Computed values

the gas-phase reaction SbH2Et → SbH3 + C2H4 was studied in ωB97M-V//PBE0-D3(BJ) (remark: not checked against measurements), where its reaction enthalpy at 298 K equals 100.8 kJ/mol, its Gibbs energy of reaction at 298 K and 1 bar equals 60 kJ/mol, its Gibbs energy of reaction at 500 K and 1 bar equals 32 kJ/mol and its Gibbs energy of reaction at 700 K and 1 bar equals 5 kJ/mol.
Within optB88-vdW//rev-vdW-DF2, the reaction Si3H8* → SiH3SiHSiH3* + H* on Si-terminated IrSi(011) (axes b < a < c) (remark: not checked against measurements; an adsorbate has partly split) is found to have a reaction energy (each species adsorbed separately) of -1.81 eV.
MoO2Br2 adsorbed on amorphous Ta2O5 surface with an OH density of 4.7 nm⁻² (supercell area 1.27 nm², p_gas = 10 Pa) was studied in transition-state theory on ωB97M-V//r2SCAN+rVV10 (remark: not checked against measurements; includes a surface proton's move; one patch of a glass that a learned potential made; the slab has a lower form), where its log10 of the equilibrium fractional coverage by the intact molecule, ignoring reactions (250 °C) equals -1.7.
Within r2SCAN-D4//ωB97X-D3(BJ), the reaction SiCl2(NH3)(g) + e⁻ → SiCl2⁻(g) + NH3(g) (remark: not checked against measurements) is found to have a thermochemical threshold energy at 0 K of -0.43 eV.
V_O in amorphous Ga-Zn-O (Ga:Zn = 2:1 at. ratio) (168-atom supercell, sample 4) was studied in HISS (remark: a learned potential made the glass; not checked against measurements), where its long-range migration barrier from the deepest site (charge +2) equals 1.52 eV.
Within CCSD(T)//PBE0-D3(BJ), the gas-phase reaction TiEtCl3 → TiCl3 + Et is found to have a bond dissociation enthalpy at 298 K of 219.4 kJ/mol.
Within r2SCAN+rVV10, a P4mm PbTiO3(001) ferroelectric capacitor with SrO-terminated SrRuO3(001) top and bottom electrodes in short circuit (17 cation planes thick, ending in TiO2, cubic perovskite SrRuO3 strained to fit the film, abrupt single-domain model, with Sn in place of all the outermost cations at its top interface, polarized away from the top interface) (remark: not checked against measurements; sensitive to spin; carriers spilled into the film in r2SCAN+rVV10, so barriers and fields reflect a pinned band edge, not the interface) is found to have an out-of-plane electric field in the film (negative if it opposes the polarization) of -4.6 MV/cm.
Within PBEsol, Ti at the coincidence interface of Mo(001) with TiN(001) (one solute atom per 0.79 nm², matched at 8:9 surface cells, rotated by 45°, TiN strained by -0.7% and -0.7%) (remark: not checked against measurements; an idealized interface, with no sites tried inside the TiN) is found to have a segregation energy from a substitutional site in bulk Mo (negative if bound) (most stable site) of -0.22 eV.
Within DD-r2SCAN, a H interstitial defect complexed with Si replacing La (H_i–Si_La) in A-lanthana (most stable configuration of each charge state) (remark: not checked against measurements) is found to have a relaxation volume (charge +2, Fermi level at the valence band top) of 1.3 Å³, a relaxation volume (charge +2, Fermi level at the conduction band bottom) of 2.3 Å³, a slope of the formation energy with tensile biaxial strain in the (001) plane (charge +2, Fermi level at the valence band top) of 263 meV/%, a slope of the formation energy with tensile strain under uniaxial stress along [100] (charge +2, Fermi level at the valence band top, minimum over orientations) of 6 meV/% and a slope of the formation energy with tensile strain under uniaxial stress along [100] (charge +2, Fermi level at the valence band top, maximum over orientations) of 73 meV/%.
Within r2SCAN, an In atom (bonded to 6 O; 3.72 Å from the defect) at interstitial H (charge -1; as a hydroxyl; nearest metals Ga at 2.4 Å, Zn at 2.5 Å, Ga at 2.8 Å, Ga at 2.9 Å and In at 3.0 Å) in amorphous In-Ga-Zn oxide (In:Ga:Zn = 4:2:3) (remark: not checked against measurements; a learned potential made the glass; it may ionize in a larger cell; metals trap two of the electrons, and in HSE06 such forms are almost never as stable as charge +1; includes a lasting rearrangement of the glass; without the cell's charged background, about 0.2 eV higher per unit of positive charge; with the core hole its sign may differ) is found to have an initial-state In 1s binding-energy shift (relative to its element's mean in the defect-free film) of -0.06 eV and an initial-state In 1s binding-energy shift (relative to the same atom without the defect) of -0.03 eV.
Within r2SCAN+rVV10, S_Ga point defect in suspended monolayer GaS (remark: such values missed their lab check) is found to have a transition level above valence band (-1/-2) of 2.91 eV, a transition level below conduction band (-1/-2) of -0.11 eV and a transition level relative to the vacuum level (-1/-2) of -3.58 eV.
Within optB88-vdW//r2SCAN+rVV10, the reaction MoO2Cl2 → MoO2Cl* + Cl* on H-terminated Ru(0001) with one H atom in every fcc hollow (surface cell area 1.01 nm²) (remark: not checked against measurements) is found to have a reaction energy (from the separated reactants to the adsorbed products, with the surface annealed) of -0.16 eV.
Within ωB97M-V//ωB97X-D3(BJ), gaseous TiCl3I (name: trichloroiodotitanium) (remark: not checked against measurements; unsure, as CCSD(T) disagrees) is found to have an adiabatic electron affinity of 3.25 eV.
Within PBEsol, wurtzite-type GaN with lanthanum substituted on 8.33% of the cation sites (ε = +2% (biaxial), (0001) film, Ga44La4N48 SQS supercell, collective wurtzite-to-wurtzite inversion via the layered-hexagonal geometry) (remark: the same calculation in r2SCAN+rVV10 missed its lab check; real films switch at far lower fields) is found to have an intrinsic coercive field from the path's steepest slope (forward) of 33.8 MV/cm and an intrinsic coercive field from the path's steepest slope (backward) of 33.6 MV/cm.
Ni replacing Hf (NiHf) in monoclinic hafnia (space group #14) (charge -2, spin 1, about C1 symmetry, nucleus: O with 2 Hf at 1.99 to 2.01 Å and 1 Ni at 2.05 Å, 2.05 Å from the atom with the most spin) was studied in DD-PBE0 on HSE06 geometries (remark: the sign means little, as η is near 1), where its quadrupole coupling eQVzz/h of ¹⁷O equals -0.87 MHz.
InGaZnO4 (R3m) with Hf on 11.1% of the Zn sites (1.4×10²¹ cm⁻³) (crystal with Ga and Zn in separate layers, periodic array of neutral dopants, at the undoped r2SCAN lattice, no spin-orbit coupling) was studied in HSE06 on r2SCAN geometries (remark: not checked against measurements), where its Fermi level above the conduction band edge equals 1.949 eV.
Within ωB97X-D3(BJ), an intermediate of the gas-phase reaction SiCl(CH3)3 + Si(NH2)(OSiH3)3 → Si(CH3)3(NHSi(OSiH3)3) + HCl (singlet, whose only reacting bonds are the old H-N and the new Si-N; second reactant: a molecular model of an amino group on oxide; surface modeled: silicon oxynitride) is found to have a H-Cl distance (bond that the reaction forms) of 1.80 Å and a H-Cl Mayer bond order (bond that the reaction forms) of 0.38.
Within r2SCAN+rVV10, monoclinic ZrO2, space group P21/c, with Si substituted on 6.25% of the cation sublattice (coherent with the (111) plane of the polar phase at -1% biaxial strain, in its own most stable orientation, one SQS supercell (Zr30Si2O64)) (remark: the monoclinic phase is strongly distorted) is found to have a density of 5.630 g/cm³ and an effective polar phonon frequency of 301 cm-1.
MoCl5 adsorbed on a full inhibitor layer of benzotriazole (bound by benzotriazole → C6H4N3* + ½ H2; 5.0 per nm²) on TiN (100), bare (surface cell area 1.78 nm²) was studied in rev-vdW-DF2//r2SCAN+rVV10 (remark: not checked against measurements; its electronic state is in doubt; the adsorbed precursor is ionized, so this holds only at about one per cell), where its molecular adsorption energy (negative if bound) equals -0.96 eV.
Within r2SCAN, an O atom (of a hydroxyl; neighbours Ga at 1.98 Å (which has 4 O), Zn at 2.26 Å (5 O), In at 2.28 Å (6 O); H at 1.016 Å; 1.02 Å from the defect) at interstitial H (charge +1; as a hydroxyl; nearest metals Ga at 2.3 Å, Zn at 2.5 Å, In at 2.7 Å, Ga at 2.7 Å and Zn at 2.8 Å) in amorphous oxide with a metal composition of In:Ga:Zn = 2:1:1 (remark: such values missed their lab check; a learned potential made the glass) is found to have a quadrupole coupling C_Q of ¹⁷O of 4.49 MHz and a field-gradient asymmetry η of 0.58.
The etch step CH3F(g) → CH3 (on 1 O) + F (on 1 Ti) (CH3F breaking its C-F bond) on (110)-oriented rutile TiO2 with a bare surface (1.15 nm² supercell) was studied in transition-state theory on HSE06-D3(BJ)//r2SCAN+rVV10 (remark: not checked against measurements; sensitive to the slab's thickness), where its log10 of the rate of crossing the barrier in s⁻¹ (from the gas at 1 Torr, per free site, 25 °C) equals -21.2, its log10 of the rate of crossing the barrier in s⁻¹ (from the gas at 1 Torr, per free site, 250 °C) equals -11.5, its log10 of the rate of crossing the barrier in s⁻¹ (from the gas at 1 Torr, per free site, 600 °C) equals -6.0, its log10 of the rate constant of crossing the barrier in s⁻¹ (from the adsorbed state, 25 °C) equals -21.1, its log10 of the rate constant of crossing the barrier in s⁻¹ (from the adsorbed state, 250 °C) equals -7.0 and its log10 of the rate constant of crossing the barrier in s⁻¹ (from the adsorbed state, 600 °C) equals 0.6.
H_O (one H on an O site) in amorphous In-Ga-Zn oxide with In:Ga:Zn = 2:1:2 (+1 charge state, H–Ga and H–Zn bond lengths 1.66 and 1.72 Å, shortest H···O distance 2.72 Å) was studied in r2SCAN (remark: a learned potential made the glass; this method's wavenumbers just missed their lab check), where its highest harmonic wavenumber of H equals 1680 cm-1 and its Bader charge of H equals -0.46 e.
Within r2SCAN, an In atom (neighbours O at 2.04, 2.07, 2.15 and 2.16 Å; nearest metal Ga at 3.10 Å; 2.19 Å from the defect) at an O vacancy (charge +1; the missing O was bonded to 2 In and 1 Ga; nearest metals In at 2.0 Å, In at 2.2 Å, Ga at 2.8 Å, Zn at 3.8 Å and Zn at 4.0 Å) in amorphous InGaZnO4 of low density (5.53 g/cm³) (remark: not checked against measurements; a learned potential made the glass; this method's Ga and In couplings were 30 to 70% too small in two measured radicals; the isotropic part lacks core polarization; this form is never the stable one in HSE06) is found to have an isotropic ¹¹⁵In hyperfine coupling of 645 MHz, a principal ¹¹⁵In hyperfine value (smallest in size) of 605 MHz, a principal ¹¹⁵In hyperfine value (middle in size) of 614 MHz and a principal ¹¹⁵In hyperfine value (largest in size) of 716 MHz.
Within PBE0-D3(BJ)//ωB97X-D3(BJ), the gas-phase ion-pair formation e⁻ + GeCl2(SMe2) → GeCl(SMe2)⁺ + Cl⁻ + e⁻ (remark: not checked against measurements) is found to have a thermochemical threshold energy at 0 K of 6.78 eV.
Within rev-vdW-DF2, CHCHCH adsorption on Ni-terminated δ-Ni2Si(100), axes ordered b < a < c is found to have a net Bader charge on the adsorbate of -1.11 e, a work function change on adsorption (one adsorbate per 1.05 nm²) of -0.37 eV and a highest harmonic wavenumber of the adsorbate of 3015 cm-1.
(1,3-cyclohexadiene)(p-cymene)ruthenium adsorbed on a full inhibitor layer of (dimethylamino)trimethylsilane (bound by SiMe3(NMe2) + H* → SiC3H9* + C2H7N; 0.7 per nm²) on methylated amorphous SiO2 (a model of SiOCH), with 2.8 Si-CH3 and 1.4 OH per nm² (1.45 nm² cell) was studied in r2SCAN+rVV10 (remark: one patch of a glass that a learned potential made; the slab may have a lower form), where its shortest distance from the molecule's H to the surface's Si equals 2.98 Å, its height of the precursor's Ru above the undisturbed layer's top heavy atom equals 0.3 Å and its net Bader charge of the adsorbed molecule equals 0.01 e.
Within LAK on r2SCAN geometries, an O atom (bonded to 3 In and 1 Zn; to 2 In and 1 Zn without the defect; 3.18 Å from the defect) at an O vacancy holding one H (charge -1; as H on metal; the missing O was bonded to 1 In, 1 Ga and 2 Zn; nearest metals Zn at 1.9 Å, Zn at 1.9 Å, In at 2.5 Å, Ga at 2.9 Å and In at 3.4 Å) in amorphous oxide with a metal composition of In:Ga:Zn = 1:1:2 (remark: such values missed their lab check; a learned potential made the glass; it may ionize in a larger cell; metals trap two of the electrons, and in HSE06 such forms are almost never as stable as charge +1; includes a lasting rearrangement of the glass) is found to have a quadrupole coupling C_Q of ¹⁷O of 1.31 MHz.
Within transition-state theory on CCSD(T)//PBE0-D3(BJ), the gas-phase reaction Zn(NMe2)2 + NH3 → Zn(NH2)(NMe2) + HNMe2 (remark: not checked against measurements; the barrier from the reactants' complex may be much higher) is found to have a log10 of the rate per molecule in s⁻¹ under 100 Pa of the co-reactant (200 °C) of 2.4, a log10 of the rate per molecule in s⁻¹ under 100 Pa of the co-reactant (300 °C) of 2.5 and a log10 of the rate per molecule in s⁻¹ under 100 Pa of the co-reactant (400 °C) of 2.6.
Within r2SCAN+rVV10, the reaction Si-C + NH3 → Si-NH2 + H-C of one molecule with one Si-C bond in non-crystalline SiOCN with 11 atom % H (represented by Si40O40N18C10H14) (at one 1.86 Å bond picked as typical, with the attacked Si bonded to 2 O, 1 N and 1 C, and the leaving C to 2 H and 2 Si at angles of 109°, 110° and 112° to the bond, in the product) (remark: the glass is a bond-switching model) is found to have a Bader charge of the attacked Si of 3.17 e, a Bader charge of the leaving C of -0.75 e, a Bader charge of the molecule's N of -1.66 e and a Bader charge of the transferred H of 0.04 e.
The band of the symmetric N-H stretch of NH2 bonded to Hf and Si (one mode per cell) at the reacting site after the step N-H* + Hf(NMe2)4 → N-Hf(NMe2)3* + HNMe2 on β-Si3N4(0001) functionalized with NH2 at 6.0/nm² and NH at 6.0/nm² (1.5 nm² surface cell) was studied in PBEsol (remark: the product may have lower forms), where its mean length of the stretching bonds equals 1.028 Å.
the reaction Mo(N(CH3)2)4(g) + 8 H2O(g) → Mo(s) + 8 CO(g) + 20 H2(g) + 2 N2(g) was studied in RPBE//rev-vdW-DF2 (remark: this method missed its lab check, putting depositions too far uphill), where its electronic reaction energy equals 14.03 eV, its reaction free energy with each gas at 1 bar (200 °C) equals -3.22 eV, its reaction free energy with each gas at 1 bar (300 °C) equals -5.92 eV and its reaction free energy with each gas at 1 bar (400 °C) equals -8.66 eV.
Within r2SCAN, tetragonal tungsten disilicide (space group #139) (remark: not checked against measurements) is found to have a share of the projected density of states at the Fermi level (W p orbitals) of 1 %, a share of the projected density of states at the Fermi level (W d orbitals) of 66 %, a share of the projected density of states at the Fermi level (Si s orbitals) of 1 %, a share of the projected density of states at the Fermi level (Si p orbitals) of 31 % and a share of the projected density of states at the Fermi level (Si d orbitals) of 2 %.